DFT results

bond-breaking step that turns adsorbed SiHF$_{2}$ into adsorbed SiF$_{2}$ plus hydrogen adatom on Co/Si-terminated CoSi$_{2}$(110) by harmonic transition-state theory on rev-vdW-DF2 (remark: this method missed its lab check on barriers) => log10(k$_{1}$/s⁻¹), forward step, T = 200 °C 12.6, log10(k$_{1}$/s⁻¹), forward step, T = 300 °C 12.7, log10(k$_{1}$/s⁻¹), forward step, T = 400 °C 12.9, base-10 logarithm of the per-site reverse rate constant in s⁻¹ at 300 °C and unit coverages 12.7